| Crystal | Space group | System | Theory | Remark | Result |
|---|---|---|---|---|---|
| Si (silicon) | - | substitutional C impurity adjacent to a substitutional C impurity, total magnetization (μB): 0 for q = 0, 1 for q = -1 | hybrid DFT (HSE06) | the spin is unsure; may be a broken-symmetry spin state; the pair isn't bound at some charges | (0/-) thermodynamic transition level above the valence band edge 0.55 eV; (0/-) thermodynamic transition level below the conduction band edge 0.59 eV |
| monoclinic HfO2 | P21/c | Si on Hf's site next to a vacancy of O, on the O site with 3 Hf neighbours at a mean 2.08 Å, net spin 0 μB at charge +2 and 1 μB at charge +1 | HISS | one charge is never the lowest (negative U); this method missed its lab check | (2+/+) thermodynamic transition level above the valence band edge 4.91 eV; (2+/+) thermodynamic transition level below the conduction band edge 1.66 eV |
| beta-silicon nitride | P63/m, hexagonal | Tc-on-Si substitution, total magnetization (μB): 2 for q = -5, 1 for q = -6 | HISS | an unsure charge correction; this method missed its lab check | (5-/6-) thermodynamic transition level above the valence band edge 6.32 eV; (5-/6-) thermodynamic transition level below the conduction band edge 0.30 eV |
| MgZn3Se4 | P-43m, cubic | Ir-on-Zn substitution, atomically ordered alloy | r2SCAN with HSE06 band edges | spin-orbit coupling matters here, and is left out; less sure for a partly filled d or f shell; the host's gap may be too narrow | (2+/+) thermodynamic transition level above the valence band edge 0.40 eV; (2+/+) thermodynamic transition level below the conduction band edge 2.24 eV; (+/0) thermodynamic transition level above the valence band edge 0.92 eV; (+/0) thermodynamic transition level below the conduction band edge 1.72 eV; (0/-) thermodynamic transition level above the valence band edge 2.33 eV; (0/-) thermodynamic transition level below the conduction band edge 0.31 eV |
| Ge (germanium) | - | substitutional Bi impurity adjacent to a substitutional As impurity, total magnetization (μB): 0 for q = +2, 1 for q = +1 | hybrid DFT (HSE06) | one charge is never the lowest (negative U); the pair isn't bound at some charges | (2+/+) thermodynamic transition level above the valence band edge 0.43 eV; (2+/+) thermodynamic transition level below the conduction band edge 0.37 eV |
| InAl3P4 | P-43m, cubic | O in an interstitial position, atomically ordered alloy | DD-RSH-CAM | a lower state may be missing; a charge may not be stable; this method missed its lab check | (0/2-) thermodynamic transition level above the valence band edge 1.76 eV; (0/2-) thermodynamic transition level below the conduction band edge 0.79 eV |
| InGaZnO4 (IGZO) | P2/m, monoclinic | Li-on-Zn substitution adjacent to a Li-on-Zn substitution, ordered cation arrangement, net magnetization 0 μB (q = 0), 1 μB (q = -1), local-minimum rather than ground-state structure for q = -1 | HISS | this method missed its lab check | (0/-) thermodynamic transition level above the valence band edge 1.37 eV; (0/-) thermodynamic transition level below the conduction band edge 2.68 eV |
| cubic strontium titanate | - | Ir-on-Sr substitution | r2SCAN with HSE06 band edges | spin-orbit coupling matters here, and is left out; less sure for a partly filled d or f shell; an unsure finite-size correction; the host's gap is unsure | (5+/3+) thermodynamic transition level above the valence band edge 0.79 eV; (5+/3+) thermodynamic transition level below the conduction band edge 2.54 eV |
| HfZrO4 (HZO) | P-1, triclinic | Li-on-Zr substitution, atomically ordered alloy | hybrid DFT (HSE06) | the host's gap may be too narrow | (-/3-) thermodynamic transition level above the valence band edge 1.70 eV; (-/3-) thermodynamic transition level below the conduction band edge 3.75 eV |
| AlN (aluminum nitride) | - | vanadium-on-Al substitution, total magnetization (μB): 2 for q = 0, 3 for q = -1 | HISS | this method missed its lab check | (0/-) thermodynamic transition level above the valence band edge 5.02 eV; (0/-) thermodynamic transition level below the conduction band edge 1.60 eV |
| luzonite-type Ga3AlAs4 | - | Cd-on-Al substitution, atomically ordered alloy | hybrid DFT (HSE06) | may be too deep; not checked against measurements | (0/-) thermodynamic transition level above the valence band edge 0.23 eV; (0/-) thermodynamic transition level below the conduction band edge 1.44 eV |
| Pb2ZrTiO6 (PZT 50/50) | R3m, rhombohedral | Ru-on-Zr substitution | G₀W₀@r2SCAN + r2SCAN relaxation energies | less sure for a partly filled d or f shell; a charge may not be stable; the host's gap is unsure; not converged with the cell's size; not checked against measurements | (4+/3+) thermodynamic transition level above the valence band edge 0.54 eV; (-/2-) thermodynamic transition level above the valence band edge 2.65 eV |